- one Al adatom on 6% biaxially tensile-strained free-standing monolayer 1H-MoS$_2$ with two S vacancies, one on each face, as near as they can be, where it lands, in a periodic sheet of 79 atoms: r2SCAN+rVV10 E$_{HOMO}$ − E$_{vac}$ (atom side) -5.69 eV, lowest unoccupied level relative to vacuum on the atom side -5.44 eV
- one Ir atom on free-standing monolayer h-BN with a single N vacancy, where it lands from above, in a periodic sheet of 71 atoms: HSE06+rVV10 on r2SCAN+rVV10 geometries E$_{HOMO}$ − E$_{vac}$ (atom side) -6.07 eV, lowest unoccupied level relative to vacuum on the atom side -2.20 eV
- single Au atom on freestanding 1H-MoSe$_2$ monolayer with two adjacent Se column vacancies (four Se atoms missing), where it lands, in a periodic sheet of 77 atoms: r2SCAN+rVV10 E$_{HOMO}$ − E$_{vac}$ (atom side) -5.35 eV, lowest unoccupied level relative to vacuum on the atom side -4.95 eV
- single Mg atom on free-standing ML h-BN with an N-rich 5-7 tilt grain boundary (N-N bonds, misorientation 21.8°), where it lands from above, in a periodic sheet of 96 atoms: HSE06+rVV10 on r2SCAN+rVV10 geometries (remark: the cell has a second, opposite boundary) E$_{HOMO}$ − E$_{vac}$ (atom side) -5.03 eV, lowest unoccupied level relative to vacuum on the atom side -1.84 eV
- single Ca atom on freestanding 1H-WS$_2$ monolayer with two adjacent S column vacancies (four S atoms missing), where it lands, in a periodic sheet of 77 atoms: HSE06+rVV10 on r2SCAN+rVV10 geometries E$_{HOMO}$ − E$_{vac}$ (atom side) -5.12 eV, lowest unoccupied level relative to vacuum on the atom side -3.90 eV
- one Zn atom on a free-standing h-BN monolayer with a four-atom vacancy (one B atom plus its three nearest neighbors removed), where it lands, in a periodic sheet of 68 atoms: r2SCAN+rVV10 E$_{HOMO}$ − E$_{vac}$ (atom side) -5.47 eV, lowest unoccupied level relative to vacuum on the atom side -2.41 eV
- one Al atom on free-standing monolayer h-BN with a four-atom hole (one B and its three neighbours), where it lands, in a periodic sheet of 68 atoms: r2SCAN+rVV10 E$_{HOMO}$ − E$_{vac}$ (atom side) -3.82 eV, lowest unoccupied level relative to vacuum on the atom side -2.89 eV
- single Ti atom on freestanding 1H-MoS$_2$ monolayer with an S divacancy formed by removing the top and bottom S atoms of one column, where it lands, in a periodic sheet of 79 atoms: HSE06+rVV10 on r2SCAN+rVV10 geometries E$_{HOMO}$ − E$_{vac}$ (atom side) -5.99 eV, lowest unoccupied level relative to vacuum on the atom side -4.20 eV
- single In atom on freestanding pristine monolayer InSe, where it lands, in a periodic sheet of 64 atoms: r2SCAN+rVV10 (remark: the spin state depends on the k-mesh) E$_{HOMO}$ − E$_{vac}$ (atom side) -3.86 eV, lowest unoccupied level relative to vacuum on the atom side -3.80 eV
- Au adatom on freestanding pristine h-BN monolayer, biaxially stretched by 2%, where it lands, in a periodic sheet of 72 atoms: HSE06+rVV10 on r2SCAN+rVV10 geometries E$_{HOMO}$ − E$_{vac}$ (atom side) -5.34 eV, lowest unoccupied level relative to vacuum on the atom side -3.48 eV
- Mn adatom on a free-standing 1H-MoSe$_2$ monolayer containing a single top-layer Se vacancy, where it lands from above, in a periodic sheet of 80 atoms: HSE06+rVV10 on r2SCAN+rVV10 geometries E$_{HOMO}$ − E$_{vac}$ (atom side) -5.61 eV, lowest unoccupied level relative to vacuum on the atom side -3.95 eV
- one Mo atom on free-standing pristine monolayer InSe, where it lands, in a periodic sheet of 64 atoms: HSE06+rVV10 on r2SCAN+rVV10 geometries E$_{HOMO}$ − E$_{vac}$ (atom side) -4.27 eV, lowest unoccupied level relative to vacuum on the atom side -3.91 eV
- single Na atom on S-deficient freestanding monolayer 1T-PtS$_2$, one S atom removed from the top surface, where it lands from above, in a periodic sheet of 47 atoms: HSE06+rVV10 on r2SCAN+rVV10 geometries E$_{HOMO}$ − E$_{vac}$ (atom side) -5.30 eV, lowest unoccupied level relative to vacuum on the atom side -4.29 eV
- Cs adatom on a free-standing 1H-WS$_2$ monolayer containing a single top-layer S vacancy, where it lands from above, in a periodic sheet of 80 atoms: r2SCAN+rVV10 E$_{HOMO}$ − E$_{vac}$ (atom side) -4.02 eV, lowest unoccupied level relative to vacuum on the atom side -3.44 eV
- one Ru atom on free-standing monolayer 1H-WSe2 with two neighbouring Se vacancies in the upper face, where it lands from above, in a periodic sheet of 79 atoms: HSE06+rVV10 on r2SCAN+rVV10 geometries E$_{HOMO}$ − E$_{vac}$ (atom side) -5.18 eV, lowest unoccupied level relative to vacuum on the atom side -3.84 eV
- one Pt atom on a free-standing trigonal-prismatic (1H) WSe$_2$ monolayer missing two adjacent Se atoms from its upper face, where it lands from above, in a periodic sheet of 79 atoms: r2SCAN+rVV10 E$_{HOMO}$ − E$_{vac}$ (atom side) -5.23 eV, lowest unoccupied level relative to vacuum on the atom side -4.10 eV